Simulation summary

bcc Mo symmetric tilt Σ9 (221)/[1-10] GB with H solute (one solute per 0.89 nm² of boundary area) was studied in GGA-PBEsol (remark: the same calculation in r2SCAN missed its lab check), where its ΔE$_{seg}$ for the lowest-energy segregation site, bulk Mo interstitial reference (negative = attractive) equals -0.92 eV.